First-principles data

formula; symmetry; system; functional; remark; result
ZrTa2MoS8; Pmm2, #25; -; vdW-DF-C09; doubtful: a missing or small moment may come from starting with too little spin, or none; "electronic DOS in a window of about ±0.4 eV centered on the Fermi energy 0.508 states/eV per atom; largest atomic spin magnetic moment 0.001 μB"
MgPd4Sn2; R-3m, #166; Cu_Pd defect (5-fold site), substituted fraction x = 1/16; r²SCAN; -; electronic DOS in a window of about ±0.4 eV centered on the Fermi energy 0.418 states/eV per atom